First-principles data

At the r2SCAN+rVV10, against HSE06's band edges level, the F interstitial (F<sub>i</sub>) in uzonite (As<sub>4</sub>S<sub>5</sub>) shows a donor ionization energy ΔE<sub>D</sub> from the conduction band edge of 1.56 eV, an acceptor CTL w.r.t. VBM of 0.96 eV and a depth of the defect's deepest level from the nearer band edge of 0.96 eV.

According to r2SCAN, against HSE06's band edges, the S interstitial (S<sub>i</sub>) in Hf<sub>2</sub>ON<sub>2</sub> [No. 1] has a donor ionization energy ΔE<sub>D</sub> from the conduction band edge of 1.82 eV, an acceptor CTL w.r.t. VBM of 1.80 eV and a depth of the defect's deepest level from the nearer band edge of 1.28 eV.

At the r2SCAN, against HSE06's band edges level, the K interstitial (K<sub>i</sub>) in ordered Hf<sub>0.5</sub>Ti<sub>0.5</sub>O<sub>2</sub> [No. 2] shows a donor ionization energy ΔE<sub>D</sub> from the conduction band edge of 1.09 eV and a depth of the defect's deepest level from the nearer band edge of 1.09 eV.

At the r2SCAN, against HSE06's band edges level, the S interstitial (S<sub>i</sub>) in monoclinic LaTaO<sub>4</sub> [No. 14] shows a donor ionization energy ΔE<sub>D</sub> from the conduction band edge of 2.29 eV, an acceptor CTL w.r.t. VBM of 3.20 eV and a depth of the defect's deepest level from the nearer band edge of 2.29 eV.